Li<sub>2</sub>Nb<sub>3</sub>S<sub>6</sub>Te in Amm2 was studied in DFT (LDA), where its electronic DOS in a window of about ±0.4 eV centered on the Fermi energy equals 0.331 states/eV per atom.
Within DFT-PBEsol, TaWO4 in Pmn21 is found to have an electronic DOS in a window of about ±0.4 eV centered on the Fermi energy of 0.386 states/eV per atom.